Computed values

HfMoCO in #156, fixed HfMoCN cell; PBE; DOS near EF (about ±0.2 eV) 0.408 states/eV per atom; Fermi-surface average of vF 2.500 10⁵ m/s
Au2Ge2Te5 in P-3m1; PW91 (remark: doubtful); DOS near EF (about ±0.2 eV) 0.414 states/eV per atom
Hf2Nb3N5 in R-3m; PBEsol (remark: doubtful); DOS near EF (about ±0.2 eV) 0.437 states/eV per atom
TaVF in #8; RPBE; DOS near EF (about ±0.2 eV) 0.503 states/eV per atom; Fermi-surface average of vF 3.804 10⁵ m/s
Ti2Ga in #194, under uniaxial strain of +2% in the [11-20] direction, other dimensions fixed; TPSS; DOS near EF (about ±0.2 eV) 1.214 states/eV per atom
Pt3IrSi4 in #6, (001) plane strained biaxially by -1.5%; PBE; DOS near EF (about ±0.2 eV) 0.244 states/eV per atom; strain energy 6.843 meV/atom; mean in-plane stress (negative in compression) -4.906 GPa
InB4Sb5 in #8; PBEsol; DOS near EF (about ±0.2 eV) 0.138 states/eV per atom
PtPdNi2Si4 in #6; vdW-DF2; DOS near EF (about ±0.2 eV) 0.300 states/eV per atom